Relaxed structures from a DFT study of an ordered monolayer of the phosphonic acid C12H27O3P (R-PO(OH)2 → RPO3* + H2, R = dodecyl) on bare Rh(111)

They can include metastable forms, forms that only their symmetry keeps from distorting, and reference structures, such as a clean host or a free molecule. Many lattices were held, and may come from another functional. Learned potentials proposed many of the starting structures, and made any amorphous part.

A slab (24 C, 50 H, 6 O, 2 P and 28 Rh atoms), relaxed in rev-vdW-DF2 with the first 14 atoms held:
110
Lattice="-6.6964 -6.9591 0 4.0178 -2.3197 0 0 0 42" pbc="T T F"
Rh -2.678 -7.732 1
Rh -4.018 -5.413 1
Rh -1.339 -5.413 1
Rh -2.679 -3.093 1
Rh 0 -3.093 1
Rh 2.679 -3.093 1
Rh 1.339 -0.773 1
Rh -5.357 -6.186 3.187
Rh -2.678 -6.186 3.187
Rh 0 -6.186 3.187
Rh -1.339 -3.866 3.187
Rh 1.339 -3.866 3.187
Rh 0 -1.546 3.187
Rh 2.679 -1.546 3.187
Rh -6.69 -6.959 5.378
Rh -4.015 -6.96 5.409
Rh -1.341 -6.968 5.4
Rh -2.679 -4.645 5.368
Rh 0 -4.647 5.366
Rh -1.341 -2.315 5.371
Rh 1.347 -2.315 5.375
Rh -1.319 -5.413 7.518
Rh -2.673 -3.058 7.537
Rh 0.002 -3.094 7.496
Rh -2.678 -7.726 7.574
Rh -4.027 -5.419 7.561
Rh 2.654 -3.113 7.558
Rh 1.346 -0.792 7.559
O -1.338 -5.29 9.522
O -2.681 -7.853 9.608
O -3.907 -5.347 9.587
O -2.631 -3.104 9.568
O 2.706 -3.116 9.596
O 1.223 -0.828 9.589
P -2.631 -4.588 10.031
P -0.034 -0.053 10.08
H -0.343 -4.359 11.639
C -2.491 -4.629 11.815
C -0.018 -0.103 11.888
H -4.575 -6.814 12.02
H -2.536 -5.696 12.091
H -1.223 -2.91 12.127
H -0.065 -1.177 12.144
H 3.062 -1.962 12.247
H -1.459 -7.654 12.322
H -3.366 -4.132 12.264
C -1.171 -4.002 12.279
C -5.475 -6.42 12.526
H 1.274 -4.173 13.561
C -0.877 -4.33 13.738
H -0.897 -5.43 13.871
C -5.381 -6.684 14.036
H -3.231 -6.508 14.125
H 0.48 -2.694 14.109
C 0.466 -3.795 14.219
H 1.288 -0.817 14.212
H -1.685 -3.94 14.386
H -2.257 -8.595 14.548
H -4.082 -5.02 14.539
C -4.109 -6.119 14.675
H -1.099 -1.738 15.526
C 0.761 -4.165 15.668
H 0.716 -5.266 15.779
H -1.782 -6.308 16.141
H 2.152 -2.56 16.055
C -3.94 -6.448 16.161
C 2.11 -3.66 16.169
H -3.977 -7.546 16.298
H -0.043 -3.772 16.32
H -2.589 -4.82 16.63
H -4.795 -6.044 16.737
C -2.626 -5.921 16.743
H 0.52 -1.602 17.514
C -1.641 -1.714 17.624
H -1.691 -2.815 17.731
H 3.761 -2.431 18.05
C -2.402 -6.283 18.213
H -0.241 -6.151 18.153
C -0.299 -1.213 18.15
H -2.437 -7.383 18.328
H 1.562 -3.638 18.261
H -1.037 -4.664 18.668
H -3.239 -5.891 18.824
C -1.075 -5.766 18.771
H 2.111 -1.463 19.525
C -0.049 -1.603 19.605
H -0.088 -2.706 19.695
H -5.386 -6.953 20.083
C -0.841 -6.144 20.235
H -2.697 -3.668 20.183
H -0.877 -1.226 20.234
C 1.281 -1.098 20.16
H -0.867 -7.246 20.336
H 0.506 -4.52 20.722
C 0.48 -5.624 20.804
H -1.68 -5.768 20.851
H -2.997 -8.27 21.549
C 1.527 -1.516 21.61
H 1.509 -2.619 21.67
C -3.85 -7.948 22.169
H -3.846 -6.846 22.185
H -1.137 -3.47 22.221
H 0.688 -1.166 22.24
H -3.309 -4.812 22.331
C -3.306 -3.709 22.261
C -1.999 -3.166 22.837
H -0.141 -5.686 22.876
H 2.013 -4.384 22.873
H -3.671 -8.298 23.198
H -1.825 -3.53 23.862

A slab (24 C, 50 H, 6 O, 2 P and 28 Rh atoms), relaxed in rev-vdW-DF2 with the first 14 atoms held:
110
Lattice="-6.6964 -6.9591 0 4.0178 -2.3197 0 0 0 42" pbc="T T F"
Rh -2.678 -7.732 1
Rh -4.018 -5.413 1
Rh -1.339 -5.413 1
Rh -2.679 -3.093 1
Rh 0 -3.093 1
Rh 2.679 -3.093 1
Rh 1.339 -0.773 1
Rh -5.357 -6.186 3.187
Rh -2.678 -6.186 3.187
Rh 0 -6.186 3.187
Rh -1.339 -3.866 3.187
Rh 1.339 -3.866 3.187
Rh 0 -1.546 3.187
Rh 2.679 -1.546 3.187
Rh -4.022 -6.958 5.37
Rh -1.332 -6.955 5.367
Rh -2.673 -4.636 5.368
Rh 0.007 -4.632 5.403
Rh -1.337 -2.321 5.408
Rh 1.342 -2.325 5.377
Rh 0 -0.009 5.374
Rh -2.677 -7.734 7.494
Rh -4.045 -5.434 7.541
Rh -1.33 -5.431 7.52
Rh -5.352 -7.699 7.554
Rh -2.677 -3.082 7.561
Rh -0.005 -3.097 7.577
Rh 2.698 -3.09 7.557
O -1.44 -5.473 9.526
O -5.321 -7.737 9.589
O -3.98 -5.448 9.575
O -2.679 -3.222 9.588
O 0.108 -3.026 9.612
O 2.672 -2.956 9.586
P -2.695 -4.705 10.035
P 1.372 -2.255 10.076
H -1.746 -6.793 11.66
C -2.584 -4.796 11.822
C 1.433 -2.235 11.883
H -1.732 -1.893 12.01
H -1.682 -4.217 12.087
H 2.34 -1.656 12.13
H -3.433 -6.749 12.176
H 0.566 -1.653 12.245
C -2.459 -6.246 12.305
H -3.451 -4.282 12.27
H 0.559 -4.168 12.341
C 1.505 -3.626 12.526
H -5.09 -5.943 13.6
C -2.006 -6.317 13.76
H -1.06 -5.749 13.869
C 1.806 -3.564 14.029
H -1.303 -3.2 14.123
H -2.741 -8.303 14.175
H 2.747 -3.001 14.18
C -1.793 -7.741 14.261
H -2.737 -5.801 14.41
H 1.02 -2.982 14.55
H -3.008 -3.188 14.571
C -2.064 -2.621 14.68
H -4.341 -7.397 15.579
C -1.302 -7.789 15.705
H -4.387 -4.879 15.792
H 0.684 -0.508 16.144
C -5.076 -6.882 16.227
H -0.717 -4.526 16.153
C -1.663 -2.581 16.157
H -0.725 -2.005 16.264
H -2.035 -7.278 16.359
H -2.4 -4.551 16.679
H 1.593 -4.347 16.739
C -1.46 -3.973 16.761
H 3.075 -1.878 17.594
C -4.592 -6.9 17.675
H -3.658 -6.311 17.753
C -4.352 -8.302 18.231
H -0.044 -5.898 18.182
C -1.004 -3.957 18.22
H 1.406 -1.926 18.164
H -5.327 -6.375 18.314
H -0.064 -3.377 18.303
H -1.719 -5.935 18.736
C -0.78 -5.353 18.805
H -1.746 -3.413 18.836
H -0.238 -0.959 19.643
C -3.862 -8.288 19.678
H -2.921 -7.708 19.734
H -3.4 -4.977 20.233
H 2.116 -3.291 20.231
H -4.588 -7.735 20.304
C -0.303 -5.335 20.258
H 0.646 -4.769 20.323
C 3.062 -2.717 20.272
H -1.047 -7.289 20.814
H -1.03 -4.773 20.876
C -4.114 -4.406 20.858
H -6.189 -6.758 21.739
C 3.572 -2.676 21.714
H 0.43 -2.357 21.7
H -2.761 -6.382 22.296
C -3.612 -4.371 22.302
H -2.65 -3.829 22.333
H 2.866 -2.095 22.336
C -0.247 -1.744 22.319
H -1.206 -2.281 22.388
H -0.295 -6.098 22.919
C -3.432 -5.761 22.913
H -4.395 -6.292 22.986
H 0.179 -1.692 23.334
H -3.004 -5.707 23.926

A slab (24 C, 50 H, 6 O, 2 P and 28 Rh atoms), relaxed in rev-vdW-DF2 with the first 14 atoms held:
110
Lattice="-6.6964 -6.9591 0 4.0178 -2.3197 0 0 0 42" pbc="T T F"
Rh -2.678 -7.732 1
Rh -4.018 -5.413 1
Rh -1.339 -5.413 1
Rh -2.679 -3.093 1
Rh 0 -3.093 1
Rh 2.679 -3.093 1
Rh 1.339 -0.773 1
Rh -5.357 -6.186 3.187
Rh -2.678 -6.186 3.187
Rh 0 -6.186 3.187
Rh -1.339 -3.866 3.187
Rh 1.339 -3.866 3.187
Rh 0 -1.546 3.187
Rh 2.679 -1.546 3.187
Rh -2.676 -9.273 5.412
Rh -4.017 -6.963 5.405
Rh -1.339 -6.964 5.374
Rh -2.68 -4.646 5.368
Rh -0.003 -4.634 5.368
Rh -1.333 -2.312 5.372
Rh 1.346 -2.317 5.373
Rh -3.999 -5.409 7.535
Rh -1.336 -5.376 7.534
Rh -2.678 -3.092 7.496
Rh -0.027 -3.111 7.536
Rh -5.356 -7.721 7.559
Rh -2.684 -7.736 7.586
Rh 2.682 -3.11 7.56
O -4.005 -5.259 9.549
O -2.551 -7.648 9.63
O -1.289 -5.399 9.561
O 2.543 -3.153 9.599
O 0.007 -3.111 9.561
O 1.332 -0.893 9.574
P -1.278 -6.872 10.057
P 1.28 -2.369 10.055
C -1.111 -6.818 11.849
H -4.298 -6.494 11.841
C 1.231 -2.319 11.852
H -0.212 -6.198 12.008
H 0.487 -1.543 12.106
H 1.588 -4.429 12.237
H -0.122 -3.957 12.241
H 2.217 -1.943 12.173
H -1.967 -6.266 12.272
H -5.914 -6.394 12.54
C -4.939 -5.875 12.495
C 0.886 -3.634 12.556
H -3.355 -5.245 13.82
H -3.457 -7.756 13.903
C -4.324 -5.777 13.892
C 0.95 -3.459 14.077
H 1.958 -3.092 14.348
H 0.243 -2.661 14.384
H -0.943 -7.468 14.542
H -2.683 -3.213 14.515
H -5.068 -7.67 14.617
C -4.102 -7.134 14.554
H -0.368 -5.076 14.677
C 0.665 -4.727 14.876
H -2.612 -9.045 15.905
C -3.48 -7.063 15.948
H -2.512 -6.525 15.898
C 0.881 -4.556 16.381
H 1.893 -4.139 16.546
C -3.27 -8.445 16.564
H -4.126 -6.459 16.612
H 2.456 -2.016 16.58
H -2.583 -4.291 16.677
H 0.17 -3.807 16.786
H -0.258 -6.275 17.056
C -3.25 -3.548 17.156
H 0.876 -1.125 17.893
C -2.694 -8.432 17.979
H -1.728 -7.889 17.985
H -0.782 -1.1 18.499
C 0.183 -0.559 18.545
H -3.365 -7.859 18.646
C -2.877 -3.444 18.636
H -1.888 -2.953 18.724
H -2.105 -5.454 18.753
H -3.794 -5.308 19.247
H 0.424 -5.107 19.168
C -2.807 -4.811 19.319
H 1.617 -2.542 19.872
H -5.041 -6.988 20.041
C 0.699 -0.585 19.983
H -0.052 -2.557 20.447
C 0.902 -2 20.523
H -0.004 -0.037 20.638
H -1.508 -6.748 20.816
C -2.369 -4.764 20.783
H -1.399 -4.235 20.856
H -3.194 -6.686 21.332
C -2.228 -6.151 21.41
H -3.088 -4.161 21.37
H 2.26 -4.042 21.846
C 1.401 -2.04 21.967
H 2.358 -1.492 22.032
H 0.618 -3.994 22.524
C 1.583 -3.461 22.494
H 0.694 -1.489 22.615
C -1.78 -6.128 22.872
H -4.981 -5.831 22.885
H -0.809 -5.605 22.944
H -2.625 -8.042 23.505
C -1.651 -7.525 23.479
H -2.493 -5.525 23.464
H 2.001 -3.473 23.514
H -1.267 -7.488 24.51

A slab (12 C, 25 H, 3 O, 1 P and 16 Rh atoms), relaxed in rev-vdW-DF2 with the first 8 atoms held:
57
Lattice="-2.6785 -4.6394 0 4.0178 -2.3197 0 0 0 42" pbc="T T F"
Rh 1.339 -5.413 1
Rh 0 -3.093 1
Rh 2.679 -3.093 1
Rh 1.339 -0.773 1
Rh -1.339 -3.866 3.187
Rh 1.339 -3.866 3.187
Rh 0 -1.547 3.187
Rh 2.679 -1.547 3.187
Rh -2.67 -4.641 5.377
Rh 0.007 -4.644 5.375
Rh -1.334 -2.327 5.376
Rh 1.337 -2.319 5.382
Rh 1.358 -5.423 7.529
Rh 2.684 -3.096 7.498
Rh 0.005 -3.072 7.552
Rh 1.322 -0.791 7.562
O -1.251 -5.421 9.609
O 1.296 -5.382 9.554
O 0.037 -3.165 9.584
P 0.018 -4.647 10.059
H 2.184 -3.912 11.62
C 0.154 -4.656 11.853
H 0.301 -5.715 12.134
H -0.803 -4.324 12.292
C 1.338 -3.792 12.323
H 1.046 -2.727 12.271
H -0.287 -0.878 13.451
H 2.162 -5.204 13.737
C 1.813 -4.153 13.732
C 2.939 -3.244 14.227
H 2.555 -2.21 14.333
H 0.965 -4.115 14.444
H -1.272 -4.946 15.251
H -0.034 -2.391 15.425
C -0.452 -1.374 15.546
C 0.643 -0.43 16.045
H 1.552 -6.381 16.207
H 2.778 -3.784 16.321
H 0.481 -4.429 17.053
H 1.775 -1.902 17.157
C 1.324 -0.906 17.327
C -0.283 -4.583 17.842
H -0.736 -3.588 18.018
H 0.559 -1.055 18.115
H 0.862 -6.056 18.941
H 2.237 -3.943 18.875
C 0.401 -5.065 19.121
C 1.461 -4.1 19.651
H 1.002 -3.107 19.821
H -0.365 -5.23 19.904
H -0.047 -1.106 20.716
H -1.427 -3.246 20.771
C 2.128 -4.575 20.943
C 3.18 -3.598 21.467
H 1.352 -4.734 21.715
H 2.73 -2.618 21.698
H -0.354 -1.651 22.383

A slab (12 C, 25 H, 3 O, 1 P and 16 Rh atoms), relaxed in rev-vdW-DF2 with the first 8 atoms held:
57
Lattice="2.6785 4.6394 0 -5.3571 0 0 0 0 42" pbc="T T F"
Rh -2.679 1.546 1
Rh 0 1.546 1
Rh -1.339 3.866 1
Rh 1.339 3.866 1
Rh -4.018 0.773 3.187
Rh -1.339 0.773 3.187
Rh -2.679 3.093 3.187
Rh 0 3.093 3.187
Rh -2.68 0.007 5.383
Rh -4.017 2.319 5.376
Rh -1.332 2.318 5.38
Rh 2.672 4.631 5.38
Rh -0.004 1.524 7.535
Rh -1.341 3.865 7.515
Rh -2.656 1.552 7.555
Rh 1.321 3.877 7.564
O 0.194 1.359 9.543
O -2.631 1.784 9.59
O 1.094 3.765 9.607
P -4.026 2.296 10.057
H -4.162 0.021 11.62
C 1.24 2.182 11.85
H 0.2 2.453 12.101
C -3.788 0.763 12.35
H -3.46 2.946 12.299
H -2.691 0.631 12.381
H -1.549 2.967 13.502
H -0.16 0.547 13.618
C -4.415 0.475 13.715
C -1.371 3.74 14.277
H -4.125 1.259 14.441
H -0.284 3.703 14.492
H -1.892 1.233 15.317
H -3.242 3.387 15.294
C -2.159 3.371 15.533
C -1.789 2.004 16.106
H -2.012 4.149 16.307
H -0.717 2 16.39
H -3.706 1.598 17.02
H 0.342 4.11 17.11
C -2.636 1.606 17.314
C -2.263 0.245 17.899
H -2.549 2.382 18.098
H -1.198 0.258 18.207
H -1.514 4.456 18.778
H -0.144 2.343 18.915
C -0.451 4.48 19.092
C -0.07 3.128 19.693
H -3.066 0.62 19.874
H 0.995 3.149 19.997
H -1.991 2.708 20.592
H -0.603 0.58 20.746
C -0.927 2.734 20.897
C -0.529 1.385 21.496
H -0.853 3.522 21.669
H 0.515 1.405 21.852
H -1.17 1.11 22.348

A slab (12 C, 25 H, 3 O, 1 P and 16 Rh atoms), relaxed in rev-vdW-DF2 with the first 8 atoms held:
57
Lattice="-2.6785 -4.6394 0 4.0178 -2.3197 0 0 0 42" pbc="T T F"
Rh 1.339 -5.413 1
Rh 0 -3.093 1
Rh 2.679 -3.093 1
Rh 1.339 -0.773 1
Rh -1.339 -3.866 3.187
Rh 1.339 -3.866 3.187
Rh 0 -1.547 3.187
Rh 2.679 -1.547 3.187
Rh -2.677 -4.64 5.389
Rh 0.001 -4.642 5.373
Rh -1.339 -2.32 5.374
Rh 1.342 -2.319 5.372
Rh -0.005 -3.091 7.503
Rh 2.677 -3.108 7.541
Rh 1.34 -0.773 7.53
Rh 1.352 -5.399 7.557
O 1.274 -5.424 9.611
O 2.666 -3.041 9.574
O 1.404 -0.825 9.557
P 2.684 -1.562 10.057
H 0.52 -2.324 11.607
C 2.547 -1.573 11.851
H -0.287 -5.159 12.145
H 1.665 -3.514 12.234
H 0.827 -6.543 12.287
C 1.368 -2.452 12.307
H -1.021 -3.071 13.43
C 0.896 -2.117 13.722
H 0.546 -1.066 13.746
C -0.228 -3.034 14.205
H 0.158 -4.069 14.298
H 1.746 -2.166 14.431
H 1.305 -5.978 15.238
H 2.75 -3.902 15.424
C -0.849 -2.601 15.533
C -1.942 -3.548 16.028
H -1.514 -4.559 16.176
H -0.056 -2.519 16.303
H 2.245 -1.87 17.043
H 0.96 -4.402 17.163
C 1.406 -5.403 17.32
C 0.332 -6.363 17.831
H 3.46 -2.721 18.002
H 2.178 -5.267 18.104
H -0.807 -4.892 18.938
H 0.492 -2.362 18.867
C -0.348 -5.884 19.114
C 1.27 -2.21 19.642
H 1.728 -3.204 19.806
H 0.42 -5.724 19.896
H -1.237 -2.887 20.711
H 0.142 -0.749 20.768
C 0.606 -1.739 20.936
C -0.443 -2.72 21.459
H 0.008 -3.701 21.682
H 1.384 -1.582 21.706
H -0.924 -2.353 22.379

A slab (12 C, 25 H, 3 O, 1 P and 20 Rh atoms), relaxed in rev-vdW-DF2 with the first 10 atoms held:
61
Lattice="-5.3571 -4.6394 0 4.0178 -2.3197 0 0 0 42" pbc="T T F"
Rh -1.339 -5.413 1
Rh -2.679 -3.093 1
Rh 0 -3.093 1
Rh 2.679 -3.093 1
Rh 1.339 -0.773 1
Rh -4.018 -3.866 3.187
Rh -1.339 -3.866 3.187
Rh 1.339 -3.866 3.187
Rh 0 -1.547 3.187
Rh 2.679 -1.547 3.187
Rh -2.677 -4.652 5.384
Rh -0.011 -4.643 5.362
Rh -1.341 -2.311 5.361
Rh 1.35 -2.317 5.38
Rh 0.005 -0.003 5.378
Rh -2.669 -3.083 7.506
Rh -0.003 -3.107 7.508
Rh 1.353 -0.781 7.547
Rh -1.33 -5.379 7.578
Rh 2.654 -3.115 7.564
O -1.295 -5.484 9.633
O 2.743 -3.111 9.608
O 1.272 -0.757 9.573
P -0.004 -0.019 10.08
H -3.16 -4.497 11.837
C 0.036 -0.125 11.872
H -0.073 -4.479 12.01
H -0.119 -1.201 12.072
H 3.176 -1.913 12.274
C -4.009 -4.276 12.51
C 0.036 -5.12 12.906
H -1.831 -2.575 12.965
H -3.843 -4.871 13.426
H 1.263 -2.624 13.511
H -0.832 -4.905 13.56
C -2.689 -2.464 13.654
C 1.356 -3.399 14.297
H -2.536 -3.22 14.451
H -0.504 -0.958 14.477
H 0.469 -3.28 14.949
H -2.799 -5.636 15.007
C 2.623 -3.151 15.12
C 2.667 -1.777 15.785
H -0.536 -6.229 15.899
H -1.314 -1.616 15.898
H -1.582 -3.99 16.437
H 1.789 -1.662 16.45
C -1.41 -6.137 16.573
C -1.409 -4.753 17.222
H 0.74 -4.497 17.283
H -5.291 -4.59 17.355
H -0.317 -2.274 17.784
H -2.271 -4.675 17.913
C -0.122 -4.413 17.973
C -0.143 -3.013 18.588
H 2.017 -2.715 18.676
H 0.051 -5.164 18.769
H -1.01 -2.927 19.268
C 1.139 -2.653 19.338
H 1.096 -1.63 19.745
H 1.312 -3.341 20.182

A slab (12 C, 25 H, 3 O, 1 P and 20 Rh atoms), relaxed in rev-vdW-DF2 with the first 10 atoms held:
61
Lattice="-5.3571 -4.6394 0 4.0178 -2.3197 0 0 0 42" pbc="T T F"
Rh -1.339 -5.413 1
Rh -2.679 -3.093 1
Rh 0 -3.093 1
Rh 2.679 -3.093 1
Rh 1.339 -0.773 1
Rh -4.018 -3.866 3.187
Rh -1.339 -3.866 3.187
Rh 1.339 -3.866 3.187
Rh 0 -1.547 3.187
Rh 2.679 -1.547 3.187
Rh -5.352 -4.637 5.374
Rh -2.675 -4.641 5.394
Rh -0.002 -4.647 5.38
Rh -1.348 -2.324 5.361
Rh 1.337 -2.317 5.353
Rh 0.007 -3.077 7.506
Rh 2.669 -3.108 7.507
Rh 1.337 -0.796 7.537
Rh -1.342 -5.411 7.559
Rh -2.659 -3.071 7.591
O -1.288 -5.498 9.6
O -4.04 -5.39 9.558
O -2.759 -3.112 9.66
P -4.023 -3.916 10.084
H -0.038 -1.164 11.485
C -4.122 -4.095 11.876
H -3.166 -4.552 12.19
H 3.121 -2.106 12.163
C 0.043 -0.363 12.241
H -0.163 -5.417 12.345
H -0.942 -2.766 12.973
C 0.154 -1.023 13.615
H 1.14 -1.523 13.695
H 2.079 -3.883 13.795
C -0.95 -2.062 13.83
H -1.861 -4.615 14.439
H 0.131 -0.264 14.422
C -0.819 -2.849 15.133
H 0.179 -3.329 15.172
C -1.899 -3.92 15.302
H -2.899 -3.442 15.259
H 2.491 -1.826 15.935
H -0.851 -2.154 15.995
H -0.782 -5.217 16.624
C -1.771 -4.718 16.6
C -2.871 -5.764 16.792
H -3.86 -5.265 16.763
H 1.524 -3.665 17.429
H -1.774 -4.02 17.46
H 3.607 -2.41 18.125
C 2.616 -1.915 18.095
C 1.521 -2.965 18.288
H 0.531 -2.47 18.266
H -3.494 -3.187 18.938
H -2.752 -5.853 18.953
C 1.662 -3.759 19.588
H -1.369 -1.939 19.599
C 0.556 -4.797 19.781
H -0.435 -4.316 19.841
H 1.669 -3.058 20.443
H -3.317 -3.059 20.705

A slab (12 C, 25 H, 3 O, 1 P and 20 Rh atoms), relaxed in rev-vdW-DF2 with the first 10 atoms held:
61
Lattice="-5.3571 -4.6394 0 4.0178 -2.3197 0 0 0 42" pbc="T T F"
Rh -1.339 -5.413 1
Rh -2.679 -3.093 1
Rh 0 -3.093 1
Rh 2.679 -3.093 1
Rh 1.339 -0.773 1
Rh -4.018 -3.866 3.187
Rh -1.339 -3.866 3.187
Rh 1.339 -3.866 3.187
Rh 0 -1.547 3.187
Rh 2.679 -1.547 3.187
Rh -2.68 -4.629 5.361
Rh 0.01 -4.634 5.383
Rh -1.331 -2.322 5.377
Rh 1.341 -2.331 5.384
Rh 4.009 -2.322 5.361
Rh -4.008 -5.4 7.506
Rh -1.34 -5.424 7.508
Rh -2.7 -3.114 7.557
Rh 0.014 -3.1 7.57
Rh 2.687 -3.058 7.565
O -2.614 -3.098 9.588
O -0.071 -3.057 9.623
O 2.719 -3.149 9.606
P -1.357 -2.313 10.086
H 1.617 -2.686 11.881
C -1.464 -2.329 11.89
H -1.277 -6.858 11.981
H -2.274 -3.046 12.105
H -0.533 -2.769 12.283
C 2.268 -3.286 12.54
C 3.515 -2.476 12.898
H -2.774 -5.165 13.001
H -0.335 -4.783 13.492
H 1.704 -3.47 13.472
H 0.165 -0.781 13.522
C -2.214 -5.847 13.669
C -1.032 -5.106 14.291
H -2.056 -3.206 14.498
H 2.44 -1.481 14.481
H -0.459 -5.805 14.931
H 0.406 -2.826 14.97
C -1.464 -3.897 15.125
C -0.302 -3.138 15.762
H -2.152 -4.242 15.921
H -1.251 -1.195 15.882
H 0.266 -3.822 16.421
H 1.205 -0.933 16.406
C -0.719 -1.897 16.553
C 0.469 -1.183 17.196
H -1.754 -6.167 17.27
H -1.449 -2.179 17.338
H -3.31 -3.638 17.749
H 0.987 -1.883 17.88
C -1.235 -6.866 17.954
H -0.836 -4.151 18.644
C -4.031 -3.853 18.559
H 3.396 -2.467 18.756
H -3.517 -4.556 19.241
C -0.337 -4.879 19.305
H 0.577 -4.404 19.698
H -1.009 -5.067 20.158
